Simulation summary

crystal & space group & functional & theoretical TASK lowest direct band gap minus fundamental band gap [eV] \\
\hline
RbBe$_{2}$F$_{5}$ & P31m & TASK & 0.10 \\